Simulation summary

compound, system, functional, remark, distance from Ti to its nearest bonded N neighbour [Å], maximum Ti–N bond length [Å], distance from surface Ti to the bonded N atom of the adsorbate [Å]
clean TiN(100) surface, "surface Ti atom (bonded to 5 N, and to N of the adsorbate; level with the adsorbate-free surface's top heavy atom; one of 3 alike) beside the adsorbed product of the step W(NtBu)2(NMe2)2 → W(NtBu)2(NMe2)* + NMe2*, adsorbed at an areal density of 0.86/nm²", r2SCAN+rVV10, the product may have lower forms, 2.09, 2.15, 2.16